Computed values

Compound  Symmetry  Theory  Inverse range of the screening [Å⁻¹]
Cl₄SSc₄Se₃  P2₁/m  a fit to the RPA's screening (on r2SCAN's bands)  1.23
La2BeGeO6  Fm-3m  a fit to the RPA's screening (on r2SCAN's bands)  1.52
NbXeF7  P21/c  a fit to the RPA's screening (on r2SCAN's bands)  1.31
GaIn₇S₈  Pm  a fit to the RPA's screening (on r2SCAN's bands)  1.24
BaN₂Zr  Pna2₁  a fit to the RPA's screening (on r2SCAN's bands)  1.29
Bi₂O₆W  C2/m  a fit to the RPA's screening (on r2SCAN's bands)  1.34
As₂Ca₃CdSe₂Zn  R3m  a fit to the RPA's screening (on r2SCAN's bands)  1.22
Ca₃Li₆MgN₈P₂  P1  a fit to the RPA's screening (on r2SCAN's bands)  1.34
Be₈Mg₃SnTe₁₂  P1  a fit to the RPA's screening (on r2SCAN's bands)  1.17
As₆BeSi₃Zn₂  Pna2₁  a fit to the RPA's screening (on r2SCAN's bands)  1.22
AgBrCsKSe  Cmc2₁  a fit to the RPA's screening (on r2SCAN's bands)  1.14
Hg₂P₄SiSn  I-4  a fit to the RPA's screening (on r2SCAN's bands)  1.22
As₄S₄  C2/c  a fit to the RPA's screening (on r2SCAN's bands)  1.22
Ca3Mg2Te5  P63/mmc  a fit to the RPA's screening (on r2SCAN's bands)  1.18
O₂₄SiSr₂₃  Cm  a fit to the RPA's screening (on r2SCAN's bands)  1.35
MgSnO3  P21/c  a fit to the RPA's screening (on r2SCAN's bands)  1.43
SiTe₂  R3  a fit to the RPA's screening (on r2SCAN's bands)  1.10
Ag₂RbSe₄Ta  I222  a fit to the RPA's screening (on r2SCAN's bands)  1.19
O₃Sr  Aea2  a fit to the RPA's screening (on r2SCAN's bands)  1.43
SSn  P2₁3  a fit to the RPA's screening (on r2SCAN's bands)  1.20
calcite-type BGaO₃  -  a fit to the RPA's screening (on r2SCAN's bands)  1.54
Al₂Ir₄Sb₃Ta₃  Fmm2  a fit to the RPA's screening (on r2SCAN's bands)  1.39
InAl2P3  Cc  a fit to the RPA's screening (on r2SCAN's bands)  1.21
TlGa12As13  R3  a fit to the RPA's screening (on r2SCAN's bands)  1.18